Compound	Case	Method	Result
bare (100)-oriented copper surface	surface Cu atom (bonded to 8 Cu, and to N of the adsorbate; 0.1 Å above the adsorbate-free surface's top heavy atom) beside intact adsorbed NH3, adsorbate coverage of 0.99 per nm²	r2SCAN on r2SCAN+rVV10 geometries	Q_Bader of Cu (ground state) 0.18 e; final-state partial charge on Cu from Bader analysis, including the charge of the core hole 0.68 e
cuprite (Cu2O)	(Mg_Cu–V_O) defect complex, charge state -1	r²SCAN	Q_Cu (Bader, single atom at r = 1.1 Å from the defect centre) 0.27 e; Q_O (Bader, single atom at r = 1.2 Å from the defect centre) -1.26 e; Q_O (Bader, single atom at r = 2.4 Å from the defect centre) -1.19 e; Q_Cu (Bader, single atom at r = 2.4 Å from the defect centre) 0.43 e; Q_Cu (Bader, single atom at r = 2.8 Å from the defect centre) 0.20 e; Q_O (Bader, single atom at r = 2.8 Å from the defect centre) -1.22 e